Computed values

We ran DFT (PBEsol) on strontium ruthenium niobium oxide (Sr2RuNbO6) (I4/m) and found that its density of states within about 0.2 eV of the Fermi energy is 0.332 states/eV per atom, its spin polarization near E_F is -70.61 % and its largest single-site spin moment (m_max) is 0.749 μ_B.
When Ru3Ir2Co intermetallic (P-3m1) (+0.75% uniaxial deformation along [0001]) is calculated with DFT (PBE), the calculated bandgap is 0.00 eV.